According to r2SCAN+rVV10, Nb3S2 in I4/mmm has a volume of 17 Å³ per atom.
According to r2SCAN+rVV10, AsSe2 in C2, #5 has a density of 4.87 g/cm³, an energy above competing phases of 15 meV/atom and a cohesive energy of 2.92 eV/atom.
At the r2SCAN+D4 level, a (100) slab of lithium bismuth bromide LiBiBr4 in C2/m, #12 shows an ionization energy of 7.3 eV.
According to the study of a defect (r2SCAN, against HSE06's band edges), Na_i in Bi2O2Te in I4/mmm, #139 has a defect's formation energy in mid-gap, under the growth that favours it of 1.95 eV and an interstitial's formation energy in mid-gap, from its element of 0.31 eV.
At the r2SCAN meta-GGA level, the copper ruthenium oxide Cu3Ru4O12 in Im-3, #204 shows an energy to give off O2 of 0.84 eV per molecule and a mass that the first step gives off as O2 of 2.0 %.
According to r2SCAN meta-GGA, a (100) slab of manganese tin oxide MnSn7O16 in Immm, #71 has a surface energy of 1.3 J/m².
At the r2SCAN+rVV10 level, AsPVW in Pmn21, #31 shows a formation energy of -0.5 eV per atom.
According to r2SCAN+rVV10, MgAgAs-type AuScSn has a density of 8.97 g/cm³, an energy above competing phases of -158 meV/atom and a cohesive energy of 4.69 eV/atom.
According to a hydrogen-like model (on r2SCAN+rVV10's band mass), Mg_Sc in lanthanum scandium telluride LaSc3Te6 in P21/m, #11 (remark: a hydrogen-like estimate) has a defect's deepest level, from the nearer band edge of 0.02 eV and a defect's acceptor level, above the valence-band top of 0.02 eV.
According to r2SCAN meta-GGA, the vanadium manganese iron silicide VMnFe4Si2 in R-3m, #166 has a density of 7.41 g/cm³, an energy above competing phases of 40 meV/atom, a cohesive energy of 4.76 eV/atom and a states at Fermi level of 0.33 per eV per atom.
According to r2SCAN meta-GGA, Ir32In15SiB32 in C2/m has a magnetic moment of 0.0 μB per atom.
At the HSEsol level, the magnesium indium gallium oxide Mg3InGaO6 in R3m, #160 shows a calculated band gap of 3.8 eV.
At the r2SCAN+D4 level, a (021) slab of yttrium aluminum carbide YAlC in Cmcm, #63 shows a surface energy of 1.7 J/m².
According to r2SCAN meta-GGA, Ho2Rh3In intermetallic in P-3m1, #164 (remark: 4f moments left out) has a magnetic moment of 0.0 μB per atom.
At the r2SCAN meta-GGA level, Ga2SSi in P-4m2, #115 shows a volume of 22 Å³ per atom.
At the r2SCAN+rVV10 level, tetradymite-type Bi2Te2Se in R-3m shows a step in the vacuum level across a free layer of 0.00 eV.